NbMoS4 (Cm, monoclinic), 2D sheet, 1 layer
functional: PET-OMAD-S (machine-learned potential)
remark: doubtful: it includes the strain energy of another functional's geometry
ΔHf: -1.05 eV/atom

KGa3 (F222, orthorhombic), neutral missing K atom (19-fold site), 24-atom cell
functional: DFT-PBEsol
mean radial shift ⟨Δr⟩ of the defect's first neighbours (negative if inward): -0.071 angstrom
maximum host-atom displacement: 0.676 angstrom

Zr4FeGa (P4/mcc, tetragonal)
functional: MACE-MPA-0 (machine-learned potential)
remark: without LO-TO splitting
highest-frequency Γ mode without LO–TO splitting: 241 1/cm

TaNb9 (P4/mmm)
functional: DFT-HSE06
density of electronic states g(E) within roughly 0.2 eV on either side of the Fermi level: 1.269 states/eV per atom

Ba2CuO3 (Immm, orthorhombic), La replacing Ba, 1 in 10
functional: DFT-PBEsol
remark: doubtful: a missing or small moment may come from starting with too little spin, or none
energy of substitution: -1.82 eV

Mg5Rh6Bi, (010) slab, about 13 Å thick ({110} on the underlying cubic axes)
functional: DFT-r2SCAN
density of electronic states g(E) within roughly 0.2 eV on either side of the Fermi level: 0.414 states/eV per atom

Ti5Pd (Cmmm, orthorhombic), vanadium replacing Ti (site 2 of 3), 1 in 20
functional: DFT-r2SCAN
energy of substitution: 0.14 eV

ScHfRuCo (F-43m, cubic)
functional: DFT-r2SCAN
ΔHf: -0.55 eV/atom

YAg5 (F-43m, cubic), Pt replacing Ag (6-fold site), 1 in 20
functional: MS1
density of electronic states g(E) within roughly 0.4 eV on either side of the Fermi level: 0.468 states/eV per atom

LuO2(010) (C2/m, monoclinic), 3.6 Å film
functional: TASK
ionization potential (IP): 4.63 eV

In2Ga4Te3Se3 (Cm, monoclinic), 2D sheet, 1 layer
functional: HSE06+D3(BJ)
calculated smallest direct gap: 2.149 eV

ordered Cd0.25Zn0.75O (Pm, monoclinic), Ag replacing Cd (site 2 of 2), 1 in 4
functional: r²SCAN+D3(BJ)-ATM
total spin moment per cell: 1 μ_B
largest local spin magnetic moment μ_spin: 0.285 μ_B

WC-type MoN (P-6m2, hexagonal)
functional: PBEsol+DMFT
largest long-lived d-shell local moment in the paramagnetic state: 0.092 μ_B
max. instantaneous d moment: 1.697 μ_B

Sr2InNbO6(010) (P21/c, monoclinic), 8.6 Å film
functional: MACE-MPA-0 (machine-learned potential)
surface energy γ: 1.01 J m-2

Cd5ZnS6 (R3, rhombohedral), Cl replacing S (site 4 of 4), 1 in 12
functional: DFT-PBEsol
energy of substitution: 0.79 eV

InGaTe3(010) (Cc, monoclinic), 6.4 Å film
functional: HSE12s
calculated smallest direct gap: 1.368 eV

RhPt4(110) (I4/m, tetragonal), 8.7 Å film
functional: DFT (LDA)
remark: doubtful: it includes the strain energy of another functional's geometry
surface energy γ: 2.85 J m-2

Ni3W (Pm-3m, cubic)
functional: EAM (force field)
cell volume per atom: 11.7 Å^3/atom

Al5S8 (F-43m, cubic)
functional: DFT-r2SCAN
lattice parameter a: 9.884 angstrom

InGa2N2As (P3m1), neutral As vacancy, 24-atom cell
functional: rMS-RPBEl
remark: doubtful: the cell isn't fully relaxed
density of electronic states g(E) within roughly 0.4 eV on either side of the Fermi level: 0.201 states/eV per atom

Cu8Au (Immm, orthorhombic)
functional: DFT-PBEsol
density of electronic states g(E) within roughly 0.4 eV on either side of the Fermi level: 0.292 states/eV per atom

Hf2Zr3CrN6 (P-3m1)
functional: DFT-PBEsol
lattice parameter a: 3.180 angstrom
unit cell dimension c: 15.18 angstrom

ordered Rb0.5K2.5As (P3m1, trigonal), neutral Cu interstitial defect, 24-atom cell
functional: DFT-r2SCAN
maximum host-atom displacement: 1.896 angstrom

FeTaTe3 (P21/m), sheet, 2 layers
functional: HSE06+D3(BJ)
calculated E_gap: 0.00 eV

Hf2ZrS4Se2 (P3m1, trigonal), neutral Hf self-interstitial, 36-atom cell, from the pure elements
functional: DFT (LDA)
remark: doubtful: it includes the strain energy of another functional's geometry
formation enthalpy: -2.14 eV

perovskite SrSnO3 (Pnma, orthorhombic), Lu replacing Sr, 1 in 8
functional: DFT-r2SCAN
lattice parameter a: 5.777 angstrom
length of lattice vector b: 8.088 angstrom
unit cell dimension c: 5.702 angstrom
⟨d⟩ from the doped site to its 8 NNs: 2.475 angstrom
change in average atomic volume: 0.493 %

MnFePd3Ni3 (P4mm, tetragonal), Ag replacing Mn, 1 in 4
functional: DFT (LDA)
density of electronic states g(E) within roughly 0.4 eV on either side of the Fermi level: 0.939 states/eV per atom
spin polarisation near the Fermi level: -21.25 %
total spin moment per cell: 32.61 μ_B
largest local spin magnetic moment μ_spin: 3.501 μ_B

Ir5Rh(110) (Amm2, orthorhombic), 3.5 Å film
functional: GAM
remark: doubtful: it includes the strain energy of another functional's geometry
surface energy γ: 2.58 J m-2

Pd2GaS3 (Cm, monoclinic)
functional: WC
remark: doubtful: it includes the strain energy of another functional's geometry
ΔHf: -0.44 eV/atom

ThNAt (P4/nmm, tetragonal), 2D sheet, 2 layers
functional: r²SCAN+D3(BJ)
ionization potential (IP): 5.82 eV

Zr3NiAuCuAl3 (P3, trigonal), neutral B interstitial defect, 27-atom cell, from the pure elements
functional: MACE-MPA-0 (machine-learned potential)
formation enthalpy: 0.72 eV

Pt3Ag2 (P1, triclinic), neutral missing Pt atom (site 2 of 6), 30-atom cell, Pt-rich
functional: SevenNet-l3i5 (machine-learned potential)
formation enthalpy: 1.01 eV